Simulation summary

compound & symmetry & system & functional & remark & result \\
\hline
strontium copper gallium nitride SrCuGaN & P4/nmm, No. 129 & (100) facet, 7.5 Å film & DFT-r2SCAN & - & WF 2.7 eV \\
uranium rhenium boride UReB4 & Cmmm, No. 65 & (010) facet, 13.9 Å film & rVV10+SOC & doubtful: it includes the strain energy of another functional's geometry & γ_surf 2.9 J m-2 \\
ordered In0.25Al0.75As0.5Sb0.5 & R3m, No. 160 & (11-20) facet, 6.4 Å film & DFT (LDA) & doubtful: it includes the strain energy of another functional's geometry & γ_surf 0.7 J m-2 \\
magnesium aluminum hafnium oxide MgAl2HfO6 & R3, No. 146 & - & RPA@r2SCAN & - & E_f -3.4 eV atom⁻¹ \\
Y2Pd2Ga3 intermetallic & C2/m, No. 12 & neutral Pd-site vacancy (VPd), 28-atom cell, from the pure elements & DFT-HSE06 & doubtful: it includes the strain energy of another functional's geometry & formation energy 2.4 eV \\
Hf2ZrTiSe8 & P2/m & sheet, 1 layer & DFT (LDA) & - & electron affinity 5.5 eV \\
aluminum bismuth selenide AlBiSe & - & atomically thin sheet & DFT-r2SCAN & - & E_vac − E_VBM 4.5 eV \\
Mg2Sc3Ni3 intermetallic & P63/mcm, No. 193 & - & DFT-HSE06 & - & density of states within about 0.4 eV of the Fermi energy 0.610 states/eV per atom \\
RuNi4Ag3 intermetallic & P1, No. 1 & - & DFT-r2SCAN & - & density of states within about 0.4 eV of the Fermi energy 0.966 states/eV per atom; spin polarization P close to the Fermi level -60.05 %; largest local magnetic moment (spin contribution) 1.674 μB \\
MnTiHfMg3N6 & C2, No. 5 & - & TASK & doubtful & electron band mass 1.20 mₑ \\
NbRu2Al & Fm-3m & Fe substituting for Ru, 1 in 16 & N12 & - & density of states within about 0.4 eV of the Fermi energy 0.135 states/eV per atom \\
manganese iron fluoride MnFe2F8 & I-42m, No. 121 & (101) facet, 4.3 Å film & DFT-HSE06 & not the ground state & magnetic moment per atom 1.4 μB/atom \\
BaPtSnGe2 & I4mm & neutral O interstitial, 25-atom cell & DFT-r2SCAN & - & density of states within about 0.4 eV of the Fermi energy 0.338 states/eV per atom \\
VNi5In intermetallic & P4/mmm, No. 123 & - & SOGGA11 & - & density of states within about 0.4 eV of the Fermi energy 0.739 states/eV per atom \\
alpha-Zn3P2 & P42/nmc, No. 137 & W substitutional on Zn (WZn) (site 1 of 3), 1 in 24 & r2SCAN+D3(BJ)-ATM+SOC & - & substitution energy E_sub 2.6 eV \\
berndtite (SnS2) & P-3m1, No. 164 & Te substitutional on S (TeS), 1 in 18 & r2SCAN+D3(BJ) & - & unit-cell edge length a 3.683 Å; length of lattice vector c 6.044 Å; average of the 3 shortest interatomic distances from the doping site 2.849 Å; per-atom volume change ΔV/V0 3.168 % \\
iron silicide Fe11Si5 & Pm-3m, No. 221 & Ru substitutional on Fe (RuFe) (next to 3 Fe and 5 Si), 1 in 22 & PET-OMat-S (machine-learned potential) & - & substitution energy E_sub 0.1 eV \\
BaSrRhGe & R3m & neutral N interstitial, 28-atom cell, from the pure elements & DFT-HSE06 & doubtful: it includes the strain energy of another functional's geometry & formation energy 0.8 eV \\
lanthanum scandium rhodium silicide LaScRhSi2 & I-4m2, No. 119 & (100) facet, 6.2 Å film & HISS & doubtful: it includes the strain energy of another functional's geometry & γ_surf 1.7 J m-2 \\
LaPdCd & P31m & neutral Cd-on-La antisite, 27-atom cell, from the pure elements & PET-OMat-S (machine-learned potential) & - & formation energy 1.4 eV \\
Pb4SnSe5S & C2/m, No. 12 & - & DFT-PBEsol & - & average volume per atom 28 Å3/atom \\
magnesium ruthenium cobalt germanide MgRuCoGe & F-43m, No. 216 & - & PBEsol+SOC & - & density of states within about 0.2 eV of the Fermi energy 0.624 states/eV per atom \\
Pb3SSeTe & P3m1 & neutral Te vacancy (site 1 of 2), 36-atom cell, from the pure elements & DFT-HSE06 & doubtful: it includes the strain energy of another functional's geometry & formation energy 2.1 eV \\
NaBC & P63/mmc & (11-20) surface, 4.2 Å film & DFT-HSE06 & - & calculated Eg (direct) 1.895 eV \\
platinum gallium arsenide Pt5GaAs & P4/mmm, No. 123 & Ge substitutional on As (GeAs), 1 in 4 & MACE-MPA-0 (machine-learned potential) & - & substitution energy E_sub -0.4 eV \\
Ti2HfSiC4 & P3m1, No. 156 & (11-20) facet, 8.4 Å film & DFT-HSE06 & - & E_vac − E_VBM 4.2 eV \\
SrSn2Te3 & Immm & - & DFT-PBEsol & - & hole eff. mass (directional harmonic avg.) 0.124 mₑ; Voigt–Reuss–Hill shear modulus 22.26 GPa; E_VRH 56.84 GPa; Poisson's ratio (Hill) 0.277; polycrystalline P-wave velocity 3.489 km/s \\
ordered ZrNbFe2As1.5P0.5 & Pm, No. 6 & - & PET-OMat-S (machine-learned potential) & - & E_f -0.7 eV atom⁻¹ \\
Ba2MgAg2 intermetallic & P4/mbm, No. 127 & neutral Ag-site vacancy (VAg), 30-atom cell, from the pure elements & PET-MAD-S 1.6 (machine-learned potential) & - & formation energy 0.3 eV \\
SrCa5S6 & C2/m & (010) surface, 6.0 Å film & HISS & - & electron affinity 2.3 eV \\
LaNiCu2 & P-1 & (001) surface, 18.0 Å film & DFT-PBEsol & - & density of states within about 0.2 eV of the Fermi energy 0.603 states/eV per atom \\
HfPdSn & P63mc & - & WC & - & density of states within about 0.4 eV of the Fermi energy 0.248 states/eV per atom \\